Calculated properties

Compound	Case	Functional	Remark	Intrinsic-atomic-orbital (IAO) charge of Si (ground state) [e]
Si(110) with an overlayer of SiO₂	Si atom (bonded to 4 Si at 2.35 to 2.36 Å; 3.0 Å from the defect's centre; 6.5 Å into the Si from the interface) at interstitial H (charge +1; 7.6 Å into the Si from the interface) in a stack	hybrid DFT (HSE06)	one small model of the interface	0.00